First-principles data

- IrPt<sub>3</sub>Si<sub>4</sub> (Pm), Co<sub>Ir</sub> center, on 1 of 4 sublattice sites: DFT (PBE) substitutional energy 0.37 eV
- Mg3ZnS4 (P-6m2), Al substituting for Zn, 1 in 4: MACE-MPA-0 (machine-learned potential) substitutional energy -0.05 eV
- Co<sub>3</sub>NiSi<sub>8</sub> (Pm-3m), Al<sub>Si</sub> center, on 1 of 16 sublattice sites: DFT (PBE) substitutional energy 0.04 eV
- cubic strontium disilicide, Ni<sub>Si</sub> center, on 1 of 16 sublattice sites: DFT (PBEsol) substitutional energy -0.32 eV
- In<sub>4</sub>GaAlP<sub>6</sub> (Pm), C<sub>P</sub> center (next to 2 Ga and 2 In), on 1 of 12 sublattice sites: SCAN (remark: doubtful: it includes the strain energy of another functional's geometry) substitutional energy 3.50 eV
- MgZnSiO<sub>4</sub> (Imma), In<sub>Si</sub> center, on 1 of 8 sublattice sites: optB86b-vdW (remark: doubtful: it includes the strain energy of another functional's geometry) substitutional energy 4.41 eV
- MnHg<sub>2</sub>S<sub>3</sub> (I-4m2), Se<sub>S</sub> center (next to 2 Hg and 2 Mn), on 1 of 12 sublattice sites: r2SCAN meta-GGA (remark: doubtful: it includes the strain energy of another functional's geometry) substitutional energy 0.18 eV
- InGa2Al3N6 (P1), Si substituting for Ga (site 2 of 2), 1 in 4: PBE+D3(BJ) (remark: doubtful: it includes the strain energy of another functional's geometry) substitutional energy -0.09 eV
- Be<sub>8</sub>Cu<sub>2</sub>MgCd (P-4m2), Ni<sub>Cu</sub> center, on 1 of 8 sublattice sites: DFT (PBE) (remark: doubtful) substitutional energy -1.03 eV
- InGa<sub>3</sub>Se<sub>3</sub>S (P3m1), P<sub>Se</sub> center (site 1 of 3), on 1 of 12 sublattice sites: vdW-DF-cx (remark: doubtful: it includes the strain energy of another functional's geometry) substitutional energy 1.51 eV
- InAl<sub>5</sub>N<sub>6</sub> (P3m1), Si<sub>Al</sub> center (site 3 of 5), on 1 of 20 sublattice sites: DFT (PBEsol) (remark: doubtful) substitutional energy 1.66 eV
- SnPtSe4 (P-3m1), Cr substituting for Pt, 1 in 4: MACE-MPA-0 (machine-learned potential) (remark: doubtful: it includes the strain energy of another functional's geometry) substitutional energy 0.11 eV